Calculated properties

DFT-r2SCAN predicts that a gallium dopant on an indium site next to a nitrogen dopant on an oxygen site in bixbyite In2O3 (charge +2, C1 symmetry, atom: the defect's N, with 1 O, 1 Ga and 1 In as neighbours) has an on-site force constant (stiffest axis, with all other atoms held) of 31.6 eV/Å², an on-site force constant (middle axis, with all other atoms held) of 16.8 eV/Å² and an on-site force constant (softest axis, with all other atoms held) of 3.89 eV/Å². DFT-r2SCAN gives an arsenic dopant on a nitrogen site next to a boron dopant on a gallium site in alpha-GaN (charge +4, C1 symmetry, atom: the defect's B, with 2 N and 1 As as neighbours) (remark: further local modes may be missing) an on-site force constant (stiffest axis, with all other atoms held) of 38.1 eV/Å², an on-site force constant (middle axis, with all other atoms held) of 31.2 eV/Å² and an on-site force constant (softest axis, with all other atoms held) of 12.0 eV/Å². DFT-r2SCAN predicts that the tungsten vacancy next to a hydrogen interstitial in 2H-WS2 in P63/mmc (2H polytype, at the measured lattice, charge 0, Cs symmetry, atom: the defect's H, with 1 S as neighbours) has an on-site force constant (stiffest axis, with all other atoms held) of 23.8 eV/Å², an on-site force constant (middle axis, with all other atoms held) of 1.81 eV/Å², an on-site force constant (softest axis, with all other atoms held) of 1.61 eV/Å² and a harmonic zero-point energy with H less that with D of 70 meV. DFT-r2SCAN predicts that interstitial H next to interstitial H in zinc-blende CdTe in F-43m (charge 0, D2d symmetry, atom: the other of the defect's two H, with 1 H as neighbours) has an on-site force constant (stiffest axis, with all other atoms held) of 33.8 eV/Å², an on-site force constant (middle axis, with all other atoms held) of 0.69 eV/Å² and a harmonic zero-point energy with H less that with D of 51 meV. DFT-r2SCAN gives a native nitrogen interstitial in 2H-AlN (charge 0, Cs symmetry, atom: the defect's N, with 1 N and 3 Al as neighbours) an on-site force constant (stiffest axis, with all other atoms held) of 40.8 eV/Å², an on-site force constant (middle axis, with all other atoms held) of 25.2 eV/Å² and an on-site force constant (softest axis, with all other atoms held) of 9.77 eV/Å². DFT-r2SCAN gives an oxygen dopant on a phosphorus site next to a silicon dopant on an indium site in zinc-blende InP (charge +2, Cs symmetry, atom: the defect's O, with 1 Si and 1 In as neighbours) (remark: the defect has a further local mode, which wasn't calculated) an on-site force constant (stiffest axis, with all other atoms held) of 29.3 eV/Å², an on-site force constant (middle axis, with all other atoms held) of 4.21 eV/Å² and an on-site force constant (softest axis, with all other atoms held) of 2.99 eV/Å². DFT-r2SCAN predicts that a silicon antisite on the hafnium site next to a silicon antisite on the hafnium site in hafnon (HfSiO4) (charge +2, C1 symmetry, atom: the other of the defect's two Si, with 4 O as neighbours) (remark: further local modes may be missing) has an on-site force constant (stiffest axis, with all other atoms held) of 57.9 eV/Å², an on-site force constant (middle axis, with all other atoms held) of 43.1 eV/Å² and an on-site force constant (softest axis, with all other atoms held) of 32.2 eV/Å². DFT-r2SCAN predicts that a silicon dopant on a gallium site next to a hydrogen interstitial in zinc-blende GaP (charge 0, C3v symmetry, atom: the defect's H, with 1 Si as neighbours) has an on-site force constant (stiffest axis, with all other atoms held) of 12.1 eV/Å², an on-site force constant (middle axis, with all other atoms held) of 3.35 eV/Å², an on-site force constant (softest axis, with all other atoms held) of 3.35 eV/Å² and a harmonic zero-point energy with H less that with D of 67 meV. DFT-r2SCAN gives Si on Al's site next to interstitial H in zinc-blende AlAs in F-43m (charge 0, C3v symmetry, atom: the defect's Si, with 1 H and 4 As as neighbours) an on-site force constant (stiffest axis, with all other atoms held) of 14.2 eV/Å², an on-site force constant (middle axis, with all other atoms held) of 14.2 eV/Å² and an on-site force constant (softest axis, with all other atoms held) of 12.5 eV/Å². DFT-r2SCAN gives an aluminum dopant on a zinc site next to a copper dopant on a zinc site in B4 ZnO (charge +1, Cs symmetry, atom: the defect's Al, with 4 O as neighbours) an on-site force constant (stiffest axis, with all other atoms held) of 25.7 eV/Å², an on-site force constant (middle axis, with all other atoms held) of 24.8 eV/Å² and an on-site force constant (softest axis, with all other atoms held) of 24.5 eV/Å². DFT-r2SCAN gives an aluminum dopant on a silicon site next to the carbon vacancy in 4H-SiC in P63mc (4H polytype, charge -1, Cs symmetry, atom: the defect's Al, with 3 C as neighbours) (remark: the ground state's spin is unsure) an on-site force constant (stiffest axis, with all other atoms held) of 19.5 eV/Å², an on-site force constant (middle axis, with all other atoms held) of 14.7 eV/Å² and an on-site force constant (softest axis, with all other atoms held) of 6.92 eV/Å². DFT-r2SCAN predicts that a silicon dopant on an arsenic site next to a tin dopant on a gallium site in zinc-blende GaAs (charge 0, C3v symmetry, atom: the defect's Si, with 3 Ga and 1 Sn as neighbours) has an on-site force constant (stiffest axis, with all other atoms held) of 13.3 eV/Å², an on-site force constant (middle axis, with all other atoms held) of 13.3 eV/Å² and an on-site force constant (softest axis, with all other atoms held) of 11.9 eV/Å². DFT-r2SCAN gives an yttrium dopant on a germanium site next to a hydrogen interstitial in alpha-quartz GeO2 in P3121 (charge 0, C1 symmetry, atom: the defect's H, with 1 O as neighbours) an on-site force constant (stiffest axis, with all other atoms held) of 41.2 eV/Å², an on-site force constant (middle axis, with all other atoms held) of 4.46 eV/Å², an on-site force constant (softest axis, with all other atoms held) of 1.24 eV/Å² and a harmonic zero-point energy with H less that with D of 88 meV. DFT-r2SCAN gives As on C's site next to interstitial C in C in Fd-3m (charge +2, C1 but nearly Cs symmetry, atom: the defect's C, with 3 C as neighbours) an on-site force constant (stiffest axis, with all other atoms held) of 92.4 eV/Å², an on-site force constant (middle axis, with all other atoms held) of 70.6 eV/Å² and an on-site force constant (softest axis, with all other atoms held) of 24.4 eV/Å². DFT-r2SCAN predicts that a vacancy of Hf next to interstitial H in HfO2 in Pca21 (charge -1, C1 symmetry, atom: the defect's H, with 1 O as neighbours) has an on-site force constant (stiffest axis, with all other atoms held) of 43.1 eV/Å², an on-site force constant (middle axis, with all other atoms held) of 3.74 eV/Å², an on-site force constant (softest axis, with all other atoms held) of 1.08 eV/Å² and a harmonic zero-point energy with H less that with D of 87 meV. DFT-r2SCAN gives a nitrogen dopant on an oxygen site next to a strontium dopant on a lanthanum site in rhombohedral AlLaO3 (charge +2, C1 symmetry, atom: the defect's N, with 2 O, 1 Al, 1 La and 1 Sr as neighbours) an on-site force constant (stiffest axis, with all other atoms held) of 27.9 eV/Å², an on-site force constant (middle axis, with all other atoms held) of 21.0 eV/Å² and an on-site force constant (softest axis, with all other atoms held) of 14.4 eV/Å². DFT-r2SCAN predicts that a carbon dopant on an oxygen site next to a nitrogen dopant on an oxygen site in α-Al2O3 (charge 0, C1 symmetry, atom: the defect's C, with 1 N and 4 Al as neighbours) has an on-site force constant (stiffest axis, with all other atoms held) of 32.7 eV/Å², an on-site force constant (middle axis, with all other atoms held) of 18.8 eV/Å² and an on-site force constant (softest axis, with all other atoms held) of 13.5 eV/Å². DFT-r2SCAN predicts that substitutional bismuth next to substitutional sulfur in Si-I (charge +1, C3v symmetry, atom: the defect's S, with 3 Si as neighbours) has an on-site force constant (stiffest axis, with all other atoms held) of 10.4 eV/Å², an on-site force constant (middle axis, with all other atoms held) of 10.3 eV/Å² and an on-site force constant (softest axis, with all other atoms held) of 3.82 eV/Å². DFT-r2SCAN predicts that a carbon dopant on an oxygen site next to a nitrogen dopant on an oxygen site in ZrHfO4 in Pc (polar orthorhombic phase, Hf and Zr in alternate (001) planes, charge +3, at a 4-fold site of O and a 3-fold site of O, C1 symmetry, atom: the defect's C, with 1 N, 1 O, 2 Hf and 1 Zr as neighbours) (remark: the structure may be metastable in r2SCAN) has an on-site force constant (stiffest axis, with all other atoms held) of 52.6 eV/Å², an on-site force constant (middle axis, with all other atoms held) of 35.4 eV/Å² and an on-site force constant (softest axis, with all other atoms held) of 8.72 eV/Å². DFT-r2SCAN gives a hydrogen interstitial in zircon (ZrSiO4) (charge -1, C2h symmetry, atom: the defect's H, with 2 Si as neighbours) an on-site force constant (stiffest axis, with all other atoms held) of 16.7 eV/Å², an on-site force constant (middle axis, with all other atoms held) of 7.34 eV/Å², an on-site force constant (softest axis, with all other atoms held) of 3.43 eV/Å² and a harmonic zero-point energy with H less that with D of 80 meV. DFT-r2SCAN gives an aluminum dopant on a scandium site next to a zirconium dopant on a scandium site in bixbyite Sc2O3 (charge -1, C1 symmetry, atom: the defect's Al, with 6 O as neighbours) an on-site force constant (stiffest axis, with all other atoms held) of 19.1 eV/Å², an on-site force constant (middle axis, with all other atoms held) of 13.4 eV/Å² and an on-site force constant (softest axis, with all other atoms held) of 10.8 eV/Å². DFT-r2SCAN predicts that an aluminum dopant on an yttrium site next to a germanium dopant on an yttrium site in C-type Y2O3 (charge +1, C1 symmetry, atom: the defect's Al, with 5 O as neighbours) has an on-site force constant (stiffest axis, with all other atoms held) of 19.3 eV/Å², an on-site force constant (middle axis, with all other atoms held) of 15.7 eV/Å² and an on-site force constant (softest axis, with all other atoms held) of 9.30 eV/Å². DFT-r2SCAN predicts that an oxygen dopant on a nitrogen site next to the boron vacancy in h-BN (at the measured lattice, charge 0, C2v symmetry, atom: the defect's O, with 2 B as neighbours) has an on-site force constant (stiffest axis, with all other atoms held) of 51.0 eV/Å², an on-site force constant (middle axis, with all other atoms held) of 26.4 eV/Å² and an on-site force constant (softest axis, with all other atoms held) of 5.15 eV/Å².